Computed values

When a hydrogen interstitial defect (H_{i}) in copper vanadium selenide (Cu3VSe4) in #215 is calculated with DFT-HSE06, the ε(+/0) − E_v is 0.36 eV, the E_c − ε(+/0) is 1.37 eV, the ε(0/-) − E_v is 1.61 eV and the E_c − ε(0/-) is 0.12 eV.
We ran DFT-r2SCAN on the (112) surface of AgCu2PS4 in I-42m (ending in S over AgCu2P, from the bulk band edges) and found that its ionization energy is 5.8 eV.
When a (001) slab of Os2BaP2 in #139 (terminated by a half-occupied layer of Ba, with P beneath) is calculated with DFT-r2SCAN, the mean of the two principal surface stresses (tension positive) is 1.0 N/m.
When an aluminum-for-hafnium substitution (Al_{Hf}) in HfBa2Se2S2 in #139 (growth conditions most conducive to defect formation) is calculated with r2SCAN+rVV10 with HSE06 band edges (remark: further charges may be stable), the formation energy for E_F in the middle of the band gap is 0.85 eV.
When a (100) slab of MgTb2Ge2 in #127 (Mg-terminated, with Ge beneath and, on the other side, Ge-terminated, with Tb beneath) is calculated with DFT-r2SCAN, the averaged surface energy E_surf is 1.28 J m-2 and the half the trace of the mean surface stress tensor (tensile positive) is 0.8 N/m.
When a hydrogen interstitial defect (H_{i}) in AlAg2BSe4 in #82 is calculated with r2SCAN with HSE06 band edges, the ε(+/-) − E_v is 0.90 eV and the E_c − ε(+/-) is 1.47 eV.
When a pair made of a lithium-for-magnesium substitution and a lithium-for-magnesium substitution (Li_{Mg}–Li_{Mg}) in periclase (magnesium oxide) is calculated with DFT-HSE06, the E_bind (Fermi energy at the valence band edge, energy cost of separating the pair) is 0.33 eV, the E_bind (Fermi energy at mid-gap, energy cost of separating the pair) is -0.48 eV, the E_bind (Fermi energy at the conduction band edge, energy cost of separating the pair) is -0.48 eV and the E_bind (neutral pair from neutral constituents, energy cost of separating the pair) is 0.39 eV.
When a dilute solid solution of silicon in OsPbO3 in #227 is calculated with DFT-r2SCAN (remark: it replaces Os; with a chemical potential of 0.0 eV for the replaced atom), the dissolution energy from the elemental solute is -4.41 eV.